Relaxed structures from a DFT study of Ta on Hf's site next to a vacancy of Zr in HfZrO4 (Pc)

They can include metastable forms and reference structures, such as a clean host or a free molecule. Learned potentials proposed many of the starting structures, and made any amorphous part.

A periodic cell (Hf23O96TaZr23, charge -1), relaxed in HSE06:
143
Lattice="-5.2703 -10.0914 5.0721 -5.2277 5.0457 -10.1443 5.2845 -5.0457 -10.1443" pbc="T T T"
Zr -0.109 -1.178 -17.725
O -1.369 -4.84 -16.47
O -1.354 0.216 -16.448
O -0.669 -2.176 -15.937
Hf -2.443 -6.2 -15.223
Hf 0.214 -3.883 -15.206
Hf -2.414 -1.193 -15.178
O -3.648 -5.044 -14.079
O -3.801 -10.011 -13.923
O -1.092 -4.924 -13.947
O -3.78 -0.16 -13.944
O -1.171 0.197 -13.916
O -5.441 -7.664 -13.55
O -2.02 -7.229 -13.411
O 0.74 -2.86 -13.411
O -4.529 -2.83 -13.41
O -1.874 -2.188 -13.418
Zr -0.104 -6.221 -12.668
Zr -2.78 -3.908 -12.654
Zr 2.516 -3.825 -12.661
Zr -0.13 -1.186 -12.662
Zr -2.643 -8.921 -12.565
Zr -2.757 1.201 -12.646
O -3.986 -10.286 -11.41
O -1.349 -9.936 -11.406
O -3.871 -5.165 -11.352
O 1.259 -5.243 -11.396
O 3.863 -4.871 -11.399
O -1.307 -4.835 -11.407
O -4.017 -0.144 -11.396
O -1.381 0.189 -11.388
O -3.351 -7.913 -10.857
O -0.749 -7.278 -10.931
O -3.351 -2.781 -10.881
O 1.919 -2.84 -10.881
O -5.951 -2.208 -10.864
O -0.685 -2.172 -10.841
O -3.326 2.212 -10.834
O -6.012 -7.186 -10.419
Hf -2.439 -11.288 -10.157
Hf 0.211 -8.913 -10.156
Hf -2.457 -6.169 -10.189
Hf -5.037 -3.947 -10.196
Hf -5.05 -8.903 -10.098
Hf 2.823 -6.251 -10.14
Hf 0.225 -3.861 -10.143
Hf -2.432 -1.172 -10.128
Hf -5.062 1.182 -10.132
O -3.81 -10.272 -8.882
O -1.187 -9.908 -8.921
O 1.443 -5.247 -8.868
O 4.05 -4.961 -8.884
O -1.18 -4.854 -8.874
O -3.799 -0.16 -8.863
O -6.414 0.165 -8.869
O -1.178 0.205 -8.862
O -3.824 -5.253 -8.849
O -6.438 -4.855 -8.831
O -1.91 -12.281 -8.414
O 0.71 -7.902 -8.379
O -4.523 -2.872 -8.352
O -4.511 2.242 -8.366
O 3.356 -7.262 -8.347
O -1.917 -7.211 -8.34
O 0.84 -2.852 -8.32
O -7.181 -2.173 -8.315
O -1.875 -2.187 -8.333
O -4.561 -7.956 -8.244
O -7.273 -7.129 -8.233
Zr -0.135 -11.262 -7.664
Zr -2.762 -8.895 -7.614
Zr 2.474 -8.915 -7.594
Zr -5.412 -6.237 -7.591
Zr -0.162 -6.248 -7.584
Zr -8.03 -3.861 -7.58
Zr -2.779 -3.872 -7.602
Zr 2.498 -3.935 -7.601
Zr -5.392 -1.207 -7.601
Zr -0.126 -1.176 -7.609
Zr -2.756 1.186 -7.599
O 1.213 -10.281 -6.376
O -1.375 -9.914 -6.406
O -4.001 -10.272 -6.332
O -9.294 -5.241 -6.328
O -4.037 -5.229 -6.328
O 1.239 -5.167 -6.33
O -1.401 -4.861 -6.323
O -6.668 -4.847 -6.295
O -4.024 -0.189 -6.328
O -1.385 0.178 -6.333
O -0.797 -12.304 -5.982
O 1.901 -7.845 -5.856
O -3.33 -7.904 -5.782
O -5.984 -7.221 -5.753
O -0.702 -7.233 -5.788
O -8.676 -2.835 -5.761
O -3.332 -2.849 -5.798
O 1.98 -2.742 -5.78
O -5.977 -2.201 -5.804
O -0.689 -2.194 -5.793
O -3.345 2.178 -5.809
Hf 0.062 -13.922 -5.119
Hf -2.382 -11.185 -5.101
Hf -5.064 -8.918 -5.075
Hf -2.426 -6.239 -5.052
Hf -5.072 -3.872 -5.072
Hf -2.429 -1.173 -5.063
Hf 0.183 -8.961 -5.002
Hf -7.722 -6.179 -5.037
Hf 0.183 -3.861 -5.05
O -1.369 -9.759 -3.914
O -3.847 -10.35 -3.796
O -3.809 -5.22 -3.812
O -6.413 -4.877 -3.782
O -1.178 -4.852 -3.805
O -3.774 -0.155 -3.798
O -1.147 0.161 -3.802
O -1.645 -12.484 -3.453
O -4.539 -7.951 -3.276
O -4.567 -2.862 -3.279
O 0.689 -2.879 -3.256
O -1.927 -2.183 -3.269
O -7.206 -7.182 -3.236
O -1.947 -7.169 -3.215
Zr -2.726 -8.969 -2.549
Zr -5.367 -6.271 -2.54
Zr -0.154 -6.235 -2.508
Zr -2.776 -3.876 -2.54
Zr -0.14 -1.194 -2.531
O -4.016 -10.298 -1.257
O -4.039 -5.228 -1.278
O -1.419 -4.854 -1.251
O -1.52 -9.893 -1.111
O -3.367 -2.857 -0.75
O -3.377 -7.874 -0.733
O -5.983 -7.255 -0.744
O -0.737 -2.201 -0.742
Ta -2.37 -11.255 0.013
Hf -5.053 -8.922 -0.013
Hf -2.443 -6.244 -0.006
O -3.768 -10.295 1.232
O -3.831 -5.22 1.236
O -4.555 -7.941 1.792

A periodic cell (Hf23O96TaZr23, charge -3), relaxed in HSE06:
143
Lattice="-5.2703 -10.0914 5.0721 -5.2277 5.0457 -10.1443 5.2845 -5.0457 -10.1443" pbc="T T T"
O -1.33 -4.832 -16.44
O -1.413 0.244 -16.379
O -0.7 -2.335 -15.578
Hf -2.413 -6.229 -15.209
Ta 0.227 -3.851 -15.174
Hf -2.379 -1.145 -15.217
O -1.1 -4.83 -13.958
O -3.78 -0.18 -13.952
O -3.756 -5.194 -13.94
O -1.146 0.174 -13.913
O -4.53 -7.875 -13.405
O -1.884 -7.198 -13.406
O -4.534 -2.859 -13.394
O 0.696 -2.941 -13.391
O -1.955 -2.115 -13.272
Zr -2.767 -8.945 -12.654
Zr -5.385 -6.236 -12.651
Zr -0.112 -6.24 -12.656
Zr 2.527 -3.875 -12.664
Zr -0.133 -1.195 -12.664
Zr -2.752 1.178 -12.669
Zr -2.761 -3.834 -12.643
O 3.903 -4.89 -11.465
O -1.301 -9.875 -11.409
O -4.026 -5.198 -11.395
O 1.247 -5.208 -11.407
O -1.391 -4.862 -11.407
O -4.006 -0.17 -11.383
O -1.37 0.188 -11.395
O -3.846 -10.231 -11.347
O -3.357 -7.838 -10.885
O 1.935 -2.848 -10.872
O -5.95 -2.198 -10.863
O -3.301 2.205 -10.892
O -5.94 -7.228 -10.849
O -0.699 -7.221 -10.845
O -3.329 -2.862 -10.822
O -0.681 -2.193 -10.837
Hf -2.445 -11.224 -10.17
Hf -5.053 -9.006 -10.217
Hf 0.214 -8.916 -10.137
Hf -2.443 -6.221 -10.143
Hf 2.888 -6.216 -10.081
Hf -5.077 -3.875 -10.123
Hf 0.212 -3.882 -10.126
Hf -2.424 -1.169 -10.136
Hf -5.036 1.244 -10.06
O 3.888 -4.678 -8.992
O -1.208 -9.923 -8.883
O 1.383 -5.287 -8.868
O -3.818 -5.241 -8.872
O -6.438 -4.881 -8.865
O -1.2 -4.858 -8.874
O -6.421 0.126 -8.877
O -1.178 0.179 -8.883
O -3.834 -10.315 -8.846
O -3.795 -0.292 -8.839
O 3.263 -7.345 -8.477
O -4.438 2.083 -8.391
O -1.928 -12.264 -8.302
O 0.653 -7.957 -8.301
O -4.541 -7.937 -8.339
O -7.171 -7.222 -8.327
O -1.933 -7.22 -8.328
O -4.555 -2.906 -8.309
O 0.737 -2.879 -8.343
O -7.162 -2.198 -8.337
O -1.897 -2.197 -8.336
Zr -0.146 -11.285 -7.581
Zr -2.787 -8.92 -7.605
Zr 2.517 -8.874 -7.606
Zr -5.393 -6.26 -7.606
Zr -0.143 -6.237 -7.611
Zr -8.044 -3.868 -7.594
Zr -2.77 -3.873 -7.61
Zr 2.548 -3.928 -7.612
Zr -5.391 -1.192 -7.604
Zr -0.139 -1.192 -7.614
Zr -2.849 1.246 -7.612
O -9.288 -5.24 -6.363
O -4.029 -10.277 -6.321
O 1.226 -10.278 -6.314
O -1.399 -9.906 -6.324
O -4.02 -5.236 -6.327
O 1.229 -5.231 -6.339
O -6.657 -4.855 -6.324
O -1.401 -4.864 -6.33
O -4.082 -0.137 -6.295
O -1.4 0.163 -6.343
O -0.704 -12.287 -5.774
O -3.324 -7.903 -5.792
O 1.929 -7.877 -5.799
O -5.94 -7.235 -5.796
O -0.7 -7.231 -5.776
O -8.604 -2.815 -5.845
O -3.343 -2.832 -5.826
O 1.903 -2.838 -5.777
O -5.966 -2.191 -5.79
O -0.71 -2.2 -5.811
O -3.365 2.124 -5.664
Hf -5.071 -8.92 -5.066
Hf 0.207 -8.909 -5.067
Hf -2.429 -6.223 -5.061
Hf -5.063 -3.872 -5.075
Hf 0.205 -3.868 -5.081
Hf -2.434 -1.164 -5.09
Hf 0.176 -14.016 -5.002
Hf -2.423 -11.284 -5.047
Hf -7.703 -6.203 -5.048
O -8.927 -5.045 -3.922
O -3.817 -10.261 -3.81
O -1.174 -9.897 -3.8
O -3.78 -5.205 -3.799
O -6.37 -4.878 -3.8
O -1.166 -4.87 -3.805
O -3.815 -0.178 -3.813
O -1.193 0.182 -3.833
O -4.534 -7.91 -3.274
O -7.15 -7.198 -3.253
O -1.92 -7.219 -3.256
O -4.543 -2.854 -3.287
O 0.712 -2.876 -3.277
O -1.917 -2.181 -3.315
O -1.951 -12.204 -3.2
Zr -0.15 -1.18 -2.554
Zr -2.774 -8.912 -2.535
Zr -5.383 -6.221 -2.529
Zr -0.145 -6.206 -2.511
Zr -2.764 -3.841 -2.51
O -4.043 -10.271 -1.278
O -4.018 -5.241 -1.25
O -1.435 -4.887 -1.266
O -1.422 -9.894 -1.244
O -3.397 -2.828 -0.775
O -0.738 -2.224 -0.799
O -3.361 -7.897 -0.737
O -6.012 -7.245 -0.74
Hf -2.451 -11.286 -0.002
Hf -5.098 -8.919 -0.025
Hf -2.457 -6.218 0.007
O -3.842 -10.267 1.244
O -3.835 -5.225 1.267
O -4.58 -7.907 1.777

A periodic cell (Hf23O96TaZr23, charge -4, net moment 1 μB), relaxed in HSE06:
143
Lattice="-5.2703 -10.0914 5.0721 -5.2277 5.0457 -10.1443 5.2845 -5.0457 -10.1443" pbc="T T T"
Zr -0.097 -1.198 -17.752
O -1.378 -4.891 -16.497
O -1.331 0.131 -16.524
O -0.657 -2.25 -15.989
Hf -2.4 -6.203 -15.216
Ta 0.314 -3.811 -15.1
Hf -2.336 -1.196 -15.134
O -1.349 0.372 -14.064
O -3.801 -5.233 -13.956
O -1.159 -4.887 -13.964
O -3.862 -0.246 -13.947
O 0.777 -3.01 -13.49
O -2.007 -2.249 -13.475
O -4.533 -7.907 -13.434
O -1.891 -7.232 -13.416
O -4.602 -2.918 -13.372
Zr -2.77 -8.901 -12.669
Zr -5.395 -6.235 -12.665
Zr -0.122 -6.212 -12.68
Zr 2.461 -3.852 -12.687
Zr -2.734 -3.831 -12.684
Zr -2.699 1.119 -12.695
O -4.01 -10.265 -11.442
O -1.38 -9.891 -11.4
O -4.025 -5.229 -11.391
O 1.263 -5.249 -11.404
O 3.895 -4.869 -11.418
O -1.362 -4.841 -11.395
O -4.017 -0.179 -11.423
O -1.436 0.294 -11.313
O -3.327 -7.857 -10.914
O -5.944 -7.24 -10.851
O -3.343 2.219 -10.853
O -0.685 -7.226 -10.849
O 1.967 -2.901 -10.823
O -3.309 -2.843 -10.85
O -5.944 -2.183 -10.846
O -0.679 -2.153 -10.383
Hf 2.833 -6.205 -10.16
Hf -5.035 1.174 -10.163
Hf -2.431 -11.237 -10.135
Hf -5.067 -8.968 -10.078
Hf 0.211 -8.911 -10.14
Hf -2.426 -6.217 -10.134
Hf -5.036 -3.861 -10.14
Hf 0.217 -3.842 -10.098
Hf -2.366 -1.146 -10.15
O -3.662 -10.097 -9
O -1.102 -9.935 -8.877
O -3.803 -5.213 -8.87
O 1.463 -5.246 -8.866
O 4.083 -4.871 -8.902
O -6.43 -4.847 -8.877
O -3.812 -0.182 -8.875
O -6.415 0.178 -8.888
O -1.185 -4.848 -8.849
O -1.184 0.215 -8.833
O 3.357 -7.232 -8.371
O -4.527 2.173 -8.372
O -1.906 -12.26 -8.339
O -4.555 -7.881 -8.326
O 0.72 -7.908 -8.336
O -1.903 -7.217 -8.336
O -7.196 -7.149 -8.266
O -4.559 -2.872 -8.311
O -7.166 -2.17 -8.328
O 0.717 -2.941 -8.204
O -2.006 -2.094 -8.132
Zr -0.116 -11.272 -7.604
Zr -2.787 -8.947 -7.586
Zr 2.512 -8.89 -7.581
Zr -5.402 -6.231 -7.58
Zr -0.137 -6.226 -7.591
Zr -8.018 -3.864 -7.611
Zr -2.78 -3.85 -7.577
Zr 2.512 -3.884 -7.577
Zr -5.385 -1.15 -7.589
Zr -0.16 -1.21 -7.625
Zr -2.768 1.181 -7.611
O -9.279 -5.222 -6.352
O 1.254 -10.288 -6.331
O -3.865 -10.219 -6.288
O -1.319 -9.881 -6.345
O -4.036 -5.194 -6.322
O 1.235 -5.226 -6.328
O -1.403 -4.857 -6.317
O -6.659 -4.839 -6.321
O -4.024 -0.145 -6.307
O -1.387 0.201 -6.317
O -3.337 2.246 -5.862
O -0.708 -12.276 -5.808
O 1.893 -7.894 -5.817
O -3.37 -7.835 -5.811
O -5.946 -7.209 -5.765
O -0.711 -7.222 -5.769
O -8.59 -2.85 -5.809
O -5.953 -2.192 -5.786
O -3.338 -2.865 -5.731
O 1.952 -2.878 -5.746
O -0.678 -2.178 -5.739
Hf -5.075 -9.009 -5.151
Hf 0.181 -13.962 -5.09
Hf -2.471 -11.24 -5.119
Hf 0.196 -8.921 -5.07
Hf -7.69 -6.235 -5.076
Hf -2.456 -6.222 -5.065
Hf 0.203 -3.887 -5.06
Hf -2.428 -1.172 -5.076
Hf -5.086 -3.866 -5.045
O -3.853 -10.312 -3.79
O -1.227 -9.919 -3.816
O -9.077 -5.215 -3.829
O -3.832 -5.24 -3.797
O -6.451 -4.871 -3.796
O -1.214 -4.854 -3.796
O -3.825 -0.322 -3.778
O -1.197 0.178 -3.807
O -4.556 -7.935 -3.263
O -7.188 -7.204 -3.253
O -1.952 -7.218 -3.251
O 0.713 -2.886 -3.26
O -1.919 -2.187 -3.252
O -1.936 -12.271 -3.239
O -4.575 -2.913 -3.213
Zr -2.805 -8.929 -2.543
Zr -5.408 -6.256 -2.539
Zr -0.155 -6.234 -2.542
Zr -2.787 -3.867 -2.531
Zr -0.146 -1.201 -2.541
O -4.043 -10.29 -1.263
O -1.417 -9.907 -1.258
O -4.036 -5.244 -1.253
O -1.417 -4.869 -1.261
O -3.34 -7.913 -0.718
O -5.956 -7.234 -0.727
O -3.336 -2.865 -0.716
O -0.727 -2.197 -0.743
Hf -2.44 -11.284 0.022
Hf -5.087 -8.928 -0.01
Hf -2.447 -6.223 0.007
O -3.84 -10.265 1.256
O -3.797 -5.211 1.274
O -4.557 -7.915 1.793

A periodic cell (Hf23O96TaZr23, charge -1), relaxed in DD-r2SCAN (20.5% exact exchange):
143
Lattice="-5.2573 -10.0683 5.0593 -5.2122 5.0342 -10.1186 5.2723 -5.0342 -10.1186" pbc="T T T"
Zr -0.105 -1.174 -17.679
O -1.356 -4.827 -16.424
O -1.34 0.22 -16.403
O -0.664 -2.168 -15.881
Hf -2.437 -6.185 -15.181
Hf 0.213 -3.876 -15.163
Hf -2.408 -1.19 -15.137
O -3.645 -5.041 -14.042
O -3.799 -10 -13.883
O -1.096 -4.905 -13.909
O -3.778 -0.169 -13.907
O -1.177 0.203 -13.88
O -5.411 -7.652 -13.498
O -2.016 -7.201 -13.362
O 0.732 -2.866 -13.362
O -4.523 -2.834 -13.364
O -1.876 -2.174 -13.372
Zr -0.104 -6.207 -12.634
Zr -2.772 -3.904 -12.621
Zr 2.512 -3.821 -12.626
Zr -0.128 -1.183 -12.627
Zr -2.748 1.195 -12.611
Zr -2.64 -8.899 -12.531
O -3.97 -10.264 -11.376
O -1.341 -9.91 -11.376
O 1.263 -5.236 -11.364
O 3.86 -4.861 -11.367
O -1.298 -4.823 -11.373
O -3.998 -0.152 -11.362
O -1.369 0.19 -11.355
O -3.86 -5.162 -11.324
O -0.744 -7.259 -10.888
O -3.337 -7.901 -10.808
O -3.338 -2.785 -10.835
O 1.921 -2.84 -10.833
O -5.934 -2.204 -10.824
O -0.679 -2.165 -10.797
O -3.314 2.201 -10.79
O -5.989 -7.161 -10.366
Hf -2.451 -6.156 -10.158
Hf -5.026 -3.944 -10.169
Hf -2.434 -11.26 -10.129
Hf -5.04 -8.883 -10.067
Hf 0.209 -8.896 -10.128
Hf 2.814 -6.236 -10.112
Hf 0.224 -3.855 -10.113
Hf -2.426 -1.17 -10.1
Hf -5.049 1.175 -10.103
O -3.809 -10.257 -8.858
O -1.193 -9.878 -8.897
O 4.033 -4.942 -8.861
O -1.184 -4.837 -8.851
O -3.823 -5.25 -8.827
O 1.433 -5.242 -8.844
O -6.432 -4.836 -8.81
O -3.797 -0.17 -8.839
O -6.406 0.171 -8.846
O -1.182 0.208 -8.839
O -1.914 -12.243 -8.379
O 0.702 -7.896 -8.347
O -1.92 -7.185 -8.304
O 3.34 -7.234 -8.311
O -4.521 -2.878 -8.318
O 0.831 -2.855 -8.286
O -7.171 -2.157 -8.28
O -1.878 -2.173 -8.297
O -4.508 2.223 -8.331
O -4.557 -7.953 -8.203
O -7.263 -7.103 -8.197
Zr -0.135 -11.237 -7.643
Zr -2.753 -8.879 -7.59
Zr 2.469 -8.898 -7.574
Zr -5.398 -6.224 -7.572
Zr -0.158 -6.234 -7.56
Zr -8.007 -3.853 -7.556
Zr -2.771 -3.867 -7.581
Zr 2.495 -3.926 -7.58
Zr -5.377 -1.205 -7.579
Zr -0.125 -1.173 -7.585
Zr -2.75 1.18 -7.577
O 1.218 -10.264 -6.357
O -1.362 -9.889 -6.383
O -3.982 -10.255 -6.311
O -9.264 -5.232 -6.305
O -4.019 -5.224 -6.309
O 1.244 -5.16 -6.308
O -6.643 -4.836 -6.277
O -1.389 -4.846 -6.304
O -4.007 -0.192 -6.308
O -1.375 0.181 -6.312
O -0.79 -12.276 -5.954
O 1.896 -7.832 -5.828
O -0.697 -7.213 -5.758
O -3.321 -2.848 -5.767
O -5.959 -2.194 -5.773
O -0.685 -2.185 -5.761
O -3.335 2.169 -5.779
O -3.318 -7.892 -5.749
O -5.965 -7.203 -5.72
O -8.649 -2.835 -5.729
O 1.979 -2.741 -5.749
Hf 0.063 -13.892 -5.1
Hf -2.372 -11.163 -5.081
Hf -5.05 -8.902 -5.058
Hf -5.06 -3.867 -5.057
Hf 0.182 -8.945 -4.988
Hf -7.702 -6.165 -5.021
Hf -2.422 -6.223 -5.038
Hf 0.182 -3.855 -5.034
Hf -2.425 -1.169 -5.047
O -1.365 -9.736 -3.901
O -3.839 -10.334 -3.784
O -3.809 -5.217 -3.803
O -6.407 -4.858 -3.772
O -1.184 -4.835 -3.796
O -3.773 -0.164 -3.788
O -1.154 0.168 -3.79
O -1.633 -12.446 -3.425
O -4.537 -7.947 -3.251
O -4.563 -2.868 -3.258
O -7.198 -7.155 -3.213
O -1.951 -7.146 -3.196
O 0.679 -2.884 -3.235
O -1.93 -2.169 -3.247
Zr -2.718 -8.949 -2.538
Zr -5.355 -6.255 -2.532
Zr -0.154 -6.221 -2.5
Zr -2.77 -3.869 -2.532
Zr -0.14 -1.191 -2.521
O -4.022 -5.221 -1.271
O -4 -10.28 -1.246
O -1.409 -4.842 -1.244
O -1.511 -9.875 -1.11
O -3.366 -7.863 -0.714
O -5.966 -7.233 -0.725
O -3.356 -2.857 -0.733
O -0.734 -2.194 -0.724
Ta -2.37 -11.224 0.017
Hf -5.045 -8.904 -0.01
Hf -2.439 -6.229 -0.004
O -3.77 -10.28 1.231
O -3.83 -5.217 1.232
O -4.554 -7.934 1.801

A periodic cell (Hf23O96TaZr23, charge -3), relaxed in DD-r2SCAN (20.5% exact exchange):
143
Lattice="-5.2573 -10.0683 5.0593 -5.2122 5.0342 -10.1186 5.2723 -5.0342 -10.1186" pbc="T T T"
O -1.311 -4.811 -16.393
O -1.399 0.244 -16.342
O -0.685 -2.316 -15.523
Hf -2.405 -6.213 -15.169
Hf -2.37 -1.139 -15.18
Ta 0.227 -3.843 -15.137
O -3.753 -5.19 -13.907
O -1.105 -4.81 -13.923
O -3.775 -0.186 -13.921
O -1.148 0.182 -13.881
O -4.522 -7.866 -13.361
O -1.883 -7.171 -13.363
O -4.526 -2.863 -13.348
O 0.691 -2.944 -13.344
O -1.955 -2.1 -13.23
Zr -2.758 -8.928 -12.624
Zr -5.366 -6.218 -12.621
Zr -0.108 -6.223 -12.623
Zr 2.524 -3.865 -12.633
Zr -2.749 -3.828 -12.613
Zr -0.128 -1.191 -12.634
Zr -2.742 1.174 -12.638
O -1.289 -9.849 -11.379
O -4.003 -5.191 -11.365
O 1.257 -5.2 -11.377
O 3.905 -4.872 -11.434
O -1.376 -4.846 -11.377
O -3.985 -0.173 -11.355
O -1.356 0.192 -11.366
O -3.832 -10.214 -11.321
O -3.286 2.195 -10.85
O -3.341 -7.827 -10.842
O -5.919 -7.208 -10.81
O -0.691 -7.199 -10.803
O -3.313 -2.859 -10.782
O 1.935 -2.844 -10.832
O -5.928 -2.188 -10.821
O -0.673 -2.182 -10.797
Hf -5.038 -8.988 -10.193
Hf -2.437 -11.198 -10.144
Hf 0.216 -8.897 -10.11
Hf -2.435 -6.204 -10.117
Hf 2.884 -6.198 -10.055
Hf -5.06 -3.867 -10.098
Hf 0.214 -3.875 -10.101
Hf -2.416 -1.163 -10.112
Hf -5.022 1.241 -10.034
O 3.877 -4.659 -8.972
O -1.21 -9.892 -8.864
O 1.375 -5.278 -8.85
O -3.814 -5.234 -8.852
O -1.202 -4.839 -8.854
O -6.411 0.136 -8.853
O -1.183 0.19 -8.863
O -3.828 -10.296 -8.829
O -6.427 -4.86 -8.846
O -3.791 -0.294 -8.822
O 3.25 -7.306 -8.438
O -4.439 2.071 -8.357
O -1.927 -12.223 -8.27
O -4.535 -7.928 -8.307
O 0.648 -7.948 -8.267
O -7.159 -7.193 -8.296
O -1.933 -7.191 -8.295
O -4.549 -2.906 -8.278
O 0.728 -2.881 -8.311
O -7.149 -2.18 -8.304
O -1.899 -2.179 -8.305
Zr -0.14 -11.255 -7.563
Zr -2.776 -8.9 -7.587
Zr 2.516 -8.85 -7.586
Zr -5.377 -6.243 -7.587
Zr -0.14 -6.22 -7.592
Zr -8.02 -3.861 -7.577
Zr -2.76 -3.863 -7.591
Zr 2.543 -3.916 -7.591
Zr -5.374 -1.185 -7.584
Zr -0.136 -1.186 -7.597
Zr -2.837 1.243 -7.594
O -4.008 -10.256 -6.306
O 1.235 -10.255 -6.297
O -1.384 -9.877 -6.308
O -9.252 -5.233 -6.348
O -4 -5.227 -6.31
O 1.234 -5.221 -6.322
O -6.629 -4.838 -6.308
O -1.389 -4.847 -6.313
O -4.06 -0.14 -6.279
O -1.387 0.168 -6.328
O -3.31 -7.888 -5.764
O 1.93 -7.862 -5.768
O -5.92 -7.213 -5.769
O -8.577 -2.812 -5.819
O -3.33 -2.827 -5.8
O -5.945 -2.179 -5.762
O -0.704 -2.189 -5.783
O -0.697 -12.252 -5.746
O -0.693 -7.208 -5.747
O 1.902 -2.834 -5.749
O -3.35 2.114 -5.633
Hf -5.057 -8.901 -5.055
Hf 0.208 -8.89 -5.055
Hf -5.049 -3.864 -5.062
Hf 0.204 -3.861 -5.068
Hf -2.429 -1.157 -5.079
Hf 0.178 -13.986 -4.991
Hf -2.416 -11.254 -5.037
Hf -7.683 -6.186 -5.036
Hf -2.422 -6.205 -5.048
O -8.911 -5.041 -3.914
O -3.815 -10.244 -3.804
O -1.178 -9.866 -3.794
O -3.776 -5.198 -3.791
O -6.36 -4.858 -3.793
O -1.171 -4.849 -3.796
O -3.815 -0.184 -3.807
O -1.198 0.191 -3.827
O -4.529 -7.901 -3.256
O -4.536 -2.857 -3.267
O 0.703 -2.879 -3.259
O -1.92 -2.163 -3.299
O -1.953 -12.165 -3.183
O -7.139 -7.169 -3.235
O -1.921 -7.19 -3.237
Zr -2.764 -8.892 -2.53
Zr -5.367 -6.203 -2.524
Zr -0.143 -6.189 -2.505
Zr -2.753 -3.832 -2.503
Zr -0.148 -1.175 -2.55
O -4.023 -10.25 -1.275
O -1.421 -4.87 -1.258
O -1.408 -9.866 -1.242
O -4 -5.23 -1.247
O -3.383 -2.824 -0.757
O -0.735 -2.215 -0.789
O -3.347 -7.882 -0.722
O -5.992 -7.224 -0.727
Hf -2.444 -11.256 -0.004
Hf -5.084 -8.9 -0.026
Hf -2.45 -6.2 0.009
O -3.839 -10.25 1.236
O -3.832 -5.218 1.263
O -4.574 -7.899 1.781
